Computed values

## zinc(II) oxide, vacancy–Si defect pair (VO–SiZn), total spin moment of 1 μB in the +3 charge state and 0 μB in the +2 charge state
DD-r²SCAN results
remark: one charge is never the lowest (negative U); the pair isn't bound at some charges; from an extrapolated curve; such barriers missed their lab check, and real ones can be far lower
classical capture barrier from the configuration-coordinate curves (electron capture at charge +3): 0.14 eV

## substrate-free ZrO₂ film 5 cation layers thick, cut parallel to the (111) plane of the monoclinic P21/c crystal, 3 HCl(ads) per side per cell, cell area 49 Å²
r²SCAN on r²SCAN+rVV10 geometries results
remark: not checked against measurements
surface energy (mean of both faces, relative to the crystal and free HCl at 0 K): -0.01 J/m2
energy relative to the bulk monoclinic (P21/c) phase and free HCl at 0 K: -4.2 meV per cation

## amorphous indium gallium zinc oxide with an atomic ratio of In:Ga:Zn = 2:3:1, O atom (neighbours Ga at 1.89 Å (which has 4 O), Ga at 1.92 Å (4 O), Zn at 2.10 Å (4 O); 1.84 Å from the defect) at an O vacancy holding one H (charge +1; as H on metal; the missing O was bonded to 2 Ga and 1 Zn; nearest metals Ga at 1.7 Å, Zn at 2.2 Å, Ga at 2.2 Å, Zn at 2.8 Å and Ga at 3.2 Å)
DFT (r2SCAN) results
remark: such values missed their lab check; a learned potential made the glass; includes a lasting rearrangement of the glass
quadrupole coupling C_Q of ¹⁷O: 3.86 MHz
field-gradient asymmetry η: 0.34

## SiH₃N(CH₃)₂(ads) → N(CH₃)₂(ads) + SiH₃(ads) on TaSi₂(101̄2) (Si termination, Br precoverage 7.9 nm⁻²), 1.53 nm² surface supercell
rev-vdW-DF2 results
remark: this method missed its lab check on clean surfaces' barriers; the layer has a lower arrangement that the search missed; the saddle has no imaginary mode on a rigid slab; the surface itself rearranges; the layer rearranges into a higher form than its reference, and a lower one may exist; may include a further rebuilding of the surface; a lower path, on which other bonds change too, may exist
energy of the transition state relative to the gas-phase reactant: 3.07 eV